Calculated properties

r²SCAN gives Mo2W7Ge (R-3m) a formation enthalpy of 0.04 eV atom⁻¹.

HSE06+D3 predicts that defect chalcopyrite Al2CdTe4 has an average volume per atom of 30.7 Å^3/atom.

r²SCAN+rVV10 gives VTa (Cmmm) an average volume per atom of 16.0 Å^3/atom.

r²SCAN predicts that Ba2V2O7 (P-1) has a formation enthalpy of -3.05 eV atom⁻¹.

HSE06 defect energies in mass action predicts that 4H-SiC, doped with 10^18.82 cm⁻³ Al, grown at 1600 °C with anion share 1 has a log₁₀ of the hole density in cm⁻³ of 17.67, a log₁₀ of the concentration of compensating charges in cm⁻³ of 13.91 and a supersaturation expressed as a chemical potential difference of -0.452 eV.

r²SCAN predicts that the (101) surface of PtSm2BaO5 (P4/mbm) (remark: 4f levels left out) has an ionization potential (IP) of 4.27 eV.

ΔSCF r²SCAN with Berry-phase dipoles predicts that the neutral VV center in 3C-SiC with C at the side site under (+2, +2, +2)% strain has a z-axis Stark dipole moment of -1.99 D.

r²SCAN predicts that GaPt2Zr2Sb (I-42d) has a formation enthalpy of -1.14 eV atom⁻¹.

r²SCAN+rVV10 gives Ca11Te9Br4 (C2/m) an average volume per atom of 33.3 Å^3/atom.

r²SCAN predicts that TaCoNi2 (Ama2) has a largest site-resolved magnetic moment of 0.98 Bohr magnetons, a volume magnetization μ0M of 0.00 T, a magnitude of the spin polarization at the Fermi level of 0.0 % and an energy change from FM to the most stable non-FM ordering of -31 meV per magnetic atom.

r²SCAN predicts that Sn2Rb2O3 (Pmma) has a net magnetization of 0.00 μB/atom.

VASP (PBEsol with hybrid band edges) predicts that GaSb, doped with 10^19.81 cm⁻³ Cd, grown at 700 °C with anion share 0.75 has a log₁₀ of the hole density in cm⁻³ of 19.81, a thermal ionisation energy of the acceptor of 0.0118 eV and a supersaturation expressed as a chemical potential difference of -0.0672 eV.